First-principles data

When monoclinic InNi$_3$Sn$_3$ [Cm] is calculated with HSE06 (remark: doubtful: it includes the strain energy of another functional's geometry), the formation enthalpy is -0.25 eV/atom.
When FeAgCu2 [I-4m2] is calculated with PBEsol, the formation enthalpy is 0.29 eV/atom.
When tetragonal Ti$_2$CoAu [P4/mmm] is calculated with RPA@PBEsol (remark: doubtful: it includes the strain energy of another functional's geometry), the formation enthalpy is -0.34 eV/atom.
When hexagonal Ta$_4$Al$_{23}$ [P6$_3$/mmc] is calculated with HSE06 (remark: doubtful: it includes the strain energy of another functional's geometry), the formation enthalpy is -0.18 eV/atom.
When trigonal Ir$_5$Al$_7$ [P3m1] is calculated with HSE06 (remark: doubtful: it includes the strain energy of another functional's geometry), the formation enthalpy is -0.50 eV/atom.
When rhombohedral BiScCl$_6$ [R$\bar{3}$] is calculated with PET-OMat-S+D3(BJ) (machine-learned potential), the formation enthalpy is -1.82 eV/atom.
When rhombohedral Al$_7$P$_4$Sb$_3$ [R3m] is calculated with r²SCAN, the formation enthalpy is -0.44 eV/atom.
When MoCr8 [I4/mmm] is calculated with TM (remark: doubtful: it includes the strain energy of another functional's geometry), the formation enthalpy is 0.08 eV/atom.
We ran RPA@r2SCAN on monoclinic Ga$_3$SiCP$_2$N [Pm] and found that its formation enthalpy is -0.26 eV/atom.
When trigonal AlGeTe$_3$ [P$\bar{3}$1m] is calculated with rev-vdW-DF2, the formation enthalpy is -0.23 eV/atom.
We ran PBEsol on hexagonal W$_2$TiO$_6$ [P$\bar{6}$m2] (remark: doubtful: it includes the strain energy of another functional's geometry) and found that its formation enthalpy is -2.23 eV/atom.
When ZrV2N [P4/nmm] is calculated with vdW-DF-cx, the formation enthalpy is -1.09 eV/atom.
We ran r²SCAN on MgGeIn2Sb2O8 [Cm] and found that its formation enthalpy is -1.62 eV/atom.
When cubic VNi$_7$ [Fm$\bar{3}$m] is calculated with HSE06 (remark: doubtful), the formation enthalpy is -0.06 eV/atom.
When rhombohedral GeSc$_2$Se$_2$Te$_2$ [R$\bar{3}$m] is calculated with LAK (remark: doubtful: it includes the strain energy of another functional's geometry), the formation enthalpy is -0.56 eV/atom.
We ran PBEsol on hexagonal Pt$_5$Cu [P$\bar{6}$m2] and found that its formation enthalpy is 0.00 eV/atom.